## diamond cubic Si (Fd-3m), complex formed by a carbon interstitial and a hydrogen interstitial, net charge -1 e
r²SCAN results
remark: such values missed their lab check; one k-point can split like atoms by about 0.3 eV; the frozen core may make Si's shifts 10 to 20% too large
Si 2p binding energy shift relative to defect-free bulk in the initial-state approximation (single atom 2.0 Å from the defect centre): -0.03 eV
initial-state Si 2p core-level binding-energy shift relative to the perfect crystal (single atom 2.1 Å from the defect center, lower value of the 2 inequivalent sites at that distance): -0.72 eV
initial-state ΔEB(Si 2p) w.r.t. perfect crystal (one atom at r = 2.1 Å from defect center, higher-valued of 2 site types at this r): -0.21 eV
initial-state Si 2p core-level binding energy shift relative to pristine bulk for an atom 2.9 Å from the defect center (3rd highest value among 3 inequivalent site types at that distance): -0.59 eV
Si 2p BE shift vs. defect-free bulk in the initial-state approximation (single atom 2.9 Å from the defect centre, 2nd highest in value of 3 environments at this distance): -0.40 eV
initial-state Si 2p BE shift vs. pristine bulk (one atom at 2.9 Å from the defect center, highest-valued of 3 distinct environments there): -0.33 eV

## alpha-quartz SiO2, boron interstitial, net charge -1 e
r²SCAN results
remark: such values missed their lab check; the frozen core may make Si's shifts 10 to 20% too large
Si 2p binding energy shift relative to defect-free bulk in the initial-state approximation (single atom 2.3 Å from the defect centre): -1.91 eV
initial-state Si 2p core-level binding-energy shift relative to the perfect crystal (single atom 2.4 Å from the defect center, lower value of the 2 inequivalent sites at that distance): -1.70 eV
initial-state ΔEB(Si 2p) w.r.t. perfect crystal (one atom at r = 2.4 Å from defect center, higher-valued of 2 site types at this r): -1.02 eV
Si 2p binding energy shift relative to defect-free bulk in the initial-state approximation (single atom 3.5 Å from the defect centre): -0.94 eV
Si 2p binding energy shift relative to defect-free bulk in the initial-state approximation (single atom 5.5 Å from the defect centre): -1.17 eV

## β-Si3N4 (P63/m), complex formed by a substitutional boron impurity at the silicon site and a nitrogen monovacancy, charge q = +2, host site N (CN 3, d(N–Si) = 1.73 Å)
r²SCAN results
remark: such values missed their lab check; the frozen core may make Si's shifts 10 to 20% too large
Si 2p core-electron binding energy shift ΔCEBE referenced to defect-free bulk (initial-state model, mean of 2 atoms at a distance of 2.9 Å from the defect centre): 0.89 eV
Si 2p binding energy shift relative to defect-free bulk in the initial-state approximation (single atom 3.1 Å from the defect centre): 1.79 eV
mean Si 2p BE shift vs. defect-free bulk in the initial-state approximation (2 atoms 3.2 Å from the defect centre, lower-valued of 2 groups at this distance): 0.73 eV
initial-state ΔEB(Si 2p) w.r.t. perfect crystal (one atom at r = 3.2 Å from defect center, higher-valued of 2 site types at this r): 1.76 eV
Si 2p core-electron binding energy shift ΔCEBE referenced to defect-free bulk (initial-state model, mean of 2 atoms at a distance of 3.4 Å from the defect centre): 0.67 eV

## 4H-SiC, boron interstitial, 4H, q = +3
r²SCAN results
remark: such values missed their lab check; the frozen core may make Si's shifts 10 to 20% too large
Si 2p core-electron binding energy shift ΔCEBE referenced to defect-free bulk (initial-state model, mean of 6 atoms at a distance of 2.3 Å from the defect centre): 1.69 eV